First-principles data

Crystal & Symmetry & Case & measured & Functional & Remark & Calculated band gap [eV] \\
\hline
Hf1 O6 Pb2 Ti1 & P4/mmm & P4/mmm order with 67% unlike pairs & - & DD-RSH-CAM & - & 3.70 \\
Au1 Cl3 & P2_1/c & - & - & GW (G0W0@r2SCAN) & - & 3.16 \\
In1 Pd3 Zn2 & P4/mmm & - & - & LDA+SOC & - & 0.00 \\
Zr2SnSSe5 & Cm & +1.6% biaxial strain in the (001) plane & - & BEEF-vdW & - & 0.32 \\
Co2PtCu4 & Imm2 & on the lattice of Co2PtNi4 & - & DFT-HSE06 & - & 0.00 \\
C12H14N4O6Hg & P-1 & - & - & HSE06+D3(BJ) & - & 3.64 \\
In2Ga2PSb3 & P4mm & - & - & AM05 & - & 0.00 \\
Al1 Na1 Si1 & P4/nmm & +2% biaxial strain in the (001) plane & unstrained Al1 Na1 Si1 (P4/nmm): band gap 0 eV (a metal, no gap) & vdW-DF-cx & - & 0.00 \\
C16H4Br4N4 & P-1 & +3.6% biaxial strain in the (100) plane & - & HSEsol & - & 2.35 \\
CrBrI2 & Amm2 & - & - & DFT (LDA) & not the ground state & 0.68 \\
Pb3STe2 & P3m1 & - & - & GW (G0W0@PBE) & - & 1.12 \\
Ba3 O6 W1 & Fm-3m & at 5 GPa & - & DFT-HSE06 & - & 4.15 \\
PbHg2ZnTe4 & I-4 & - & - & DFT-PBEsol & - & 0.37 \\
C3 O2 & Cmce & - & - & HSE06+D3(BJ) & - & 4.53 \\
Ag1 Au1 Pd6 & P4/mmm & - & - & HISS+SOC & - & 0.00 \\
C6H12 & P2_1/c & - & - & HSE06+D3 & - & 8.09 \\
Bi1 Ni1 O4 & I4_1md & - & - & PBEsol+DMFT & - & 0.00 \\
S2 Sb3 Te2 & C2/m & - & - & DFT-PBEsol & - & 0.00 \\
As2 O6 Ra1 & P-31m & +2.4% uniaxial strain along [1-100] & - & DFT-PBEsol & - & 3.01 \\
Au2 Ir1 Sc4 Zn1 & R-3m & - & - & DFT-PBEsol & - & 0.00 \\
C15Bi2O15W3 & P-1 & at 2 GPa & - & r2SCAN+rVV10 & - & 2.18 \\
C26H34N4 & P-1 & at 3 GPa & - & PBE0 & - & 2.83 \\
Ge1 Si1 Zr6 & P-6m2 & - & - & mTASK & - & 0.00 \\
Cu1 Hg2 Mg2 S8 Zn3 & Pm & on the lattice of Mg2Hg2Zn3CdS8 & - & DFT-r2SCAN & - & 0.00 \\
Ag3 Mo4 O12 & Im-3 & - & - & DFT-HSE06 & - & 0.00 \\
A15 Ta3Au & - & +2.4% uniaxial strain along [110], other dimensions held & unstrained Ta3Au (A15, Pm-3n): band gap 0 eV (a metal, no gap) & DFT (LDA) & - & 0.00 \\
TlGaSSe & P63mc & +2.4% uniaxial strain along [11-20] & - & SCAN0 & - & 1.56 \\
Ba2SrRuS6 & R-3 & - & - & PBEsol+DMFT & - & 0.00 \\
Co1 Pd5 & P-6m2 & - & - & PBEsol+DMFT & - & 0.00 \\
HfZrMo4O16 & C2 & at 5 GPa & - & GLLB-SC & - & 4.94 \\
C3 Cs1 Mn1 N3 & Fm-3m & -2.25% uniaxial strain along [111], other dimensions held & - & DFT-r2SCAN & - & 0.00 \\
Cs2 Hg2 Se3 & C2/m & - & - & GW (G0W0@r2SCAN) & - & 1.28 \\